Simulation summary

compound; space group; case; theory; remark; result
alpha-alumina; R-3c; Be at the Al position, charge +2, spin 3/2, about C3 symmetry, nucleus: Al with 6 O at 1.85 to 1.97 Å, 1.92 Å from the atom with the most spin, mean of 3 alike; HSE06 hybrid DFT; the sign means little, as η is near 1; "²⁷Al quadrupolar coupling constant -3.13 MHz; EFG asymmetry parameter η 0.98"
wurtzite AlN; P63mc; S on N's site next to Sc on Al's site, charge 0, spin 1/2, about Cs symmetry, nucleus: Al with 4 N at 1.85 to 1.95 Å, 2.81 Å from the atom with the most spin; r2SCAN on HSE06 geometries; -; "²⁷Al quadrupolar coupling constant 3.30 MHz; spin-up minus spin-down electron count in the atom's Voronoi cell 0.014 electrons"